Calculated properties

* CaMgZn2In in I-4m2: SG4 lowest optical phonon at the zone centre (negative if imaginary) 95.09 cm⁻¹
* hexagonal CdS: r²SCANh computed band gap 2.21 eV [expt.: band gap 2.4 eV (greenockite)]
* RbKH$_2$ in R3m: vdW-DF computed band gap 3.30 eV
* Ta$_4$NiIr$_7$ in C2/m, -1% biaxial strain parallel to (001): r2SCAN (remark: without LO-TO splitting) highest zone-center phonon 215 cm-1
* Zn$_2$HgO$_3$ in R$\bar{3}$m: r2SCAN (remark: doubtful) hole mass (harmonic mean over directions) 1.081 m_e
* Ni$_8$AgAu in P2/m: BEEF-vdW volume 12.7 Å³/atom
* MgBe$_2$S$_3$ in Cc: PET-OMAD-S (machine-learned potential) volume 16.6 Å³/atom
* Na$_2$SrPbCl$_6$ in R3: LDA (VWN) computed band gap 4.12 eV
* Na2In2OSe3 in C2: PBEsol (remark: doubtful) hole mass (harmonic mean over directions) 0.497 m_e
* Cr$_2$InB in P6$_3$/mmc: HSE06 (remark: doubtful) shear modulus (Hill average) 54.56 GPa, Young's modulus (Hill average) 121.8 GPa, elastic constant C11 101.6 GPa, elastic constant C12 7.60 GPa, elastic constant C13 26.20 GPa, elastic constant C33 178.5 GPa
* GaNbO$_4$ in C2/m, +4.5% biaxial strain parallel to (010): r2SCAN (remark: without LO-TO splitting) highest zone-center phonon 862 cm-1
* Li2Ag2SeS in Pm: r2SCAN density 4.980 g/cm³, mean distance to the nearest neighbour 2.506 Å, mean distance from S to its 7 nearest neighbours 2.521 Å, mean distance from Se to its 7 nearest neighbours 2.604 Å
* InAl$_3$P$_4$ in Amm2: PBEsol lowest optical phonon at the zone centre (negative if imaginary) 65.35 cm⁻¹, mean lattice thermal conductivity at 300 K 31.27 W/(m K), mean lattice thermal conductivity at 300 K with a single isotope of each element 31.34 W/(m K)
* Rh$_7$Al in Fm$\bar{3}$m: PET-OMat-S (machine-learned potential) longitudinal speed of sound in a polycrystal 5.929 km/s, transverse speed of sound in a polycrystal 3.319 km/s, elastic Debye temperature 456.7 K
* HfMoTi$_2$N$_4$ in Pmm2: OFR2 volume 10.0 Å³/atom
* CaAg$_3$Ga$_2$ in P6/mmm: PBEsol resistivity times mean free path, ρλ (in the basal plane) 15.96 10⁻¹⁶ Ω m², resistivity times mean free path, ρλ (along c) 10.22 10⁻¹⁶ Ω m², Poisson's ratio (Hill average) 0.307, longitudinal speed of sound in a polycrystal 4.156 km/s, transverse speed of sound in a polycrystal 2.193 km/s, elastic Debye temperature 272.0 K